Calculated properties

Compound	Space group	System	Method	Remark	Result	observed
VAu3	Pm-3m, no. 221	-	DFT-PBEsol	-	maximum spin magnetic moment on a single atom 2.481 μB	-
iron(II) pyrophosphate	C2/m, no. 12	uniaxially strained by +0.5% along [010]	DFT (r2SCAN)	-	maximum spin magnetic moment on a single atom 3.693 μB	-
NbMo2Se4Te2	P-6m2, no. 187	uniaxially strained by -0.8% along [11-20]	HSE06+D3(BJ)	-	maximum spin magnetic moment on a single atom 0.326 μB	-
Ba2MnSe4	Fmmm, no. 69	uniaxially strained by -2% along [100]	DFT-PBEsol	not the ground state	maximum spin magnetic moment on a single atom 2.917 μB; strain energy Es 1.874 meV atom⁻¹; uniaxial stress σ (positive in tension) -1.272 GPa	-
Sr3NiSb2O9	P-3m1, no. 164	-	hybrid DFT (HSE06)	-	maximum spin magnetic moment on a single atom 1.744 μB	-
cerium gallate	Pm-3m, no. 221	-	hybrid DFT (HSE06)	-	maximum spin magnetic moment on a single atom 0.980 μB	-
antifluorite potassium hexachlororhenate(IV)	Fm-3m, no. 225	+3% strain along [001], no Poisson relaxation	DFT (r2SCAN)	not the ground state	maximum spin magnetic moment on a single atom 2.491 μB; strain energy Es 1.328 meV atom⁻¹; uniaxial stress σ (positive in tension) 0.720 GPa	unstrained K2ReCl6 (Fm-3m): ordered moment 2.6 μB (for Re, 4.2 K)
BiCrI6	C2, no. 5	-	rVV10	-	maximum spin magnetic moment on a single atom 3.027 μB	-